With DFT-r2SCAN, we obtain for AlMg₂AgS₄ in I4̄2m, No. 121 a density of 2.96 g/cm³, an energy above competing phases of 7 meV/atom and a cohesive energy of 3.99 eV/atom.
With r²SCAN+rVV10, we obtain for the Al₃InAs₄ (010) surface in Pmn2₁, No. 31 a surface energy of 0.79 J/m².
With DFT-r2SCAN, we obtain for the (31-2) surface of Ca3Y2C10 in C2/m a work function of 2.68 eV.
With DFT-HSE06, we obtain for MnLa₂BaSeS₄ in I4/mcm, No. 140 (wavelength: 193) a refractive index at 193 nm on HSE06's bands of 2.25 and a birefringence at 193 nm on HSE06's bands of 0.370.
Calculations on In₄Mg₇ in P6̄m2, No. 187 with DFT-r2SCAN yield a net magnetic moment of 0.00 μB per atom.
With r²SCAN+U, we obtain for YNiO3 in P21/c a shear modulus of 88 GPa and a Young's modulus of 229 GPa.
With DFT-r2SCAN, we obtain for Ni₃Ge in Pmmn, No. 59 a shear modulus of 53 GPa and a Young's modulus of 148 GPa.
With DFT-r2SCAN, we obtain for Ta₄Ti₃Ca₅N₁₂ in P3̄m1, No. 164 a volume of 11.5 Å³ per atom.
With DFT-r2SCAN, we obtain for MoWScB₆ in P3m1, No. 156 a formation energy of -0.59 eV per atom.
With a photodiode's simulation (drift-diffusion from r²SCAN and HSE06, with an input set by hand), we obtain for InBiSrBaO₆ in P2₁, No. 4 (wavelength: 580, thickness: 500, diameter: 5, bias: 0, gap: HSE06, bands: semilocal, shift: -0.62) (remark: with an input set by hand) a photodiode bandwidth of 6.19 GHz, a quantum efficiency at 580 nm of 100 %, a bandwidth-efficiency product of 6.18 GHz and a saturation current density of 933.2 A/cm².
With Boltzmann equation in r²SCAN, we obtain for ScIn(PO4)2 in I-4m2 a share of the lattice thermal conductivity that is tunnelling between modes in r2SCAN at 300 K of 4.00 %, a ratio of the best direction's lattice thermal conductivity to the worst's at 300 K by the Boltzmann equation in r2SCAN of 1.27, a lattice thermal conductivity in its worst direction at 300 K by the Boltzmann equation in r2SCAN of 8.78 W/(m K), a mean width of the phonons, as a share of their frequency, in r2SCAN at 300 K of 1.4 % and a mean lattice thermal conductivity at 300 K by the Boltzmann equation in r2SCAN of 9.57 W/(m K).
Calculations on the (321) surface of WOF4 in I4/m with r²SCAN+U+rVV10 (remark: perhaps lowered by a distortion) yield a surface energy of 0.03 J/m².
Calculations on Ir₂Tb₂Li in Immm, No. 71 with r²SCAN+rVV10 yield a bulk modulus of 98 GPa.
With DFT-r2SCAN, we obtain for the (100) surface plane of silicon(IV) oxide (SiO₂) in I4̄2d, No. 122 a surface energy of 1.34 J/m². In the lab, SiO2 (phase not stated) shows a mean surface energy of 0.287 J/m² (surface free energy in vacuo).
Calculations on SnIn₂ZnP₄ in I4̄, No. 82 with r²SCAN+rVV10 yield a density of 4.67 g/cm³, an energy above competing phases of 3 meV/atom and a cohesive energy of 3.38 eV/atom.
Calculations on SnGe₂O₆ in P321, No. 150 with DFT-r2SCAN yield a lattice thermal conductivity along a at 300 K by the Boltzmann equation in r2SCAN of 18.00 W/(m K), a lattice thermal conductivity along b at 300 K by the Boltzmann equation in r2SCAN of 18.00 W/(m K), a lattice thermal conductivity along c at 300 K by the Boltzmann equation in r2SCAN of 19.25 W/(m K), a free path beyond which half of the heat is carried at 300 K by the Boltzmann equation in r2SCAN of 137.5 nm, a mean lattice thermal conductivity with one isotope of each element at 300 K by the Boltzmann equation in r2SCAN of 18.90 W/(m K) and a share of the heat-carrying phonons' scattering that is by four-phonon collisions at 300 K by the Boltzmann equation in r2SCAN of 1.7 %.
With r²SCAN+rVV10, we obtain for Ga₃In₅Sr₃BaGe₁₅ in R3, No. 146 a density of 5.61 g/cm³, an energy above competing phases of 39 meV/atom and a cohesive energy of 3.67 eV/atom.
Calculations on the rosiaite-type calcium metaantimonate (21̄1̄2) surface with DFT-r2SCAN yield a surface energy of 1.16 J/m².
Calculations on TaScCN in P4/nmm, No. 129 (spin-orbit: if heavy) with the Boltzmann equation for a metal (r²SCAN, scaled by Ziman's formula, with PBEsol's spin-orbit correction) yield a phonon-limited resistivity at 77 K by Ziman's formula in r2SCAN, with any correction for spin-orbit coupling of 3.90 μΩ cm.
Calculations on VPt₂O₆ in C2/m, No. 12 (temperature: 300) with Boltzmann equation in the hybrid HSE06 (remark: without scattering by spins, k-mesh untested) yield a mean lattice thermal conductivity at 300 K by the Boltzmann equation in HSE06 of 52.91 W/(m K), a lattice thermal conductivity in HSE06 at 300 K in the worst direction of 22.31 W/(m K) and a ratio of the lattice thermal conductivity in HSE06 at 300 K in the best direction to that in the worst of 4.4.
Calculations on InNi₃N in Pm3̄m, No. 221 with DFT-r2SCAN yield a formation energy of -0.14 eV per atom.
With r²SCAN+U, we obtain for Mn15FeO32(NO2) in P1 a bulk modulus of 140 GPa.
Calculations on Mo₃V₂O₁₄ in C2, No. 5 with r²SCAN+rVV10 yield a formation energy of -2.16 eV per atom.
With DFT-r2SCAN, we obtain for ScSi3C3 in C2/m a formation energy of -0.26 eV per atom.
With Boltzmann equation in PET-MAD, on a structure that the potential relaxed and DFT didn't, we obtain for Th₂CN₄ in P3̄m1, No. 164 (temperature: 300) a share of the lattice thermal conductivity that is tunnelling between modes at 300 K by the Boltzmann equation in a learned potential of 4.18 %, a share of the heat-carrying phonons' scattering that is by four-phonon collisions at 300 K by the Boltzmann equation in a learned potential of 8.3 %, a free path beyond which half of the heat is carried at 300 K by the Boltzmann equation in a learned potential of 25.7 nm, a lattice thermal conductivity along a at 300 K by the Boltzmann equation in a learned potential of 7.44 W/(m K), a lattice thermal conductivity along b at 300 K by the Boltzmann equation in a learned potential of 7.44 W/(m K) and a lattice thermal conductivity along c at 300 K by the Boltzmann equation in a learned potential of 4.28 W/(m K).
Calculations on Al₃LaSr₃O₉ in R3c, No. 161 with DFT-HSE06 yield a net magnetic moment of 0.00 μB per atom.
With r²SCAN+rVV10, we obtain for MgZnGe2As4 in C2 a net magnetic moment of 0.00 μB per atom.
Calculations on NbCuCs₂Te₄ in Pca2₁, No. 29 with DFT-r2SCAN yield a computed band gap of 1.40 eV.
Calculations on In₂ScS₄ in C2/m, No. 12 with r²SCAN+rVV10 yield a shear modulus of 19 GPa and a Young's modulus of 50 GPa.
With DFT-r2SCAN, we obtain for La2BiV2O8(AsO4) in C2/c a bulk modulus of 118 GPa.
With Boltzmann equation in r²SCAN+U, we obtain for mullite-type Mn₂BiO₅ (temperature: 300) (remark: without scattering by spins) a mean lattice thermal conductivity in r2SCAN+U at 300 K of 5.25 W/(m K), a lattice thermal conductivity in its worst direction at 300 K by the Boltzmann equation in r2SCAN+U of 4.43 W/(m K) and a ratio of the best direction's lattice thermal conductivity to the worst's at 300 K by the Boltzmann equation in r2SCAN+U of 1.31.
With DFT-r2SCAN, we obtain for GaNaCs₂OS₂ in P2₁/c, No. 14 a volume of 28.3 Å³ per atom.